bare bixbyite Y2O3(111) surface, reaction Y* + Ga(CH3)3(g) → [1 Ga in Y's place]* + Y(CH3)3(g) at a top Y atom (originally bonded to 5 O), 1.94 nm² cell by RPBE//r2SCAN+rVV10 (remark: not checked against measurements) → calculated reaction energy of the conversion reaction 5.33 eV
bare wurtzite ZnO(10-10), reaction Zn* + SiBr4(g) → [1 Si in Zn's place, with 2 Br adsorbed]* + ZnBr2(g) at a top Zn atom (originally bonded to 3 O), 1.34 nm² cell by ωB97M-V//r2SCAN+rVV10 (remark: not checked against measurements) → calculated reaction energy of the conversion reaction -4.05 eV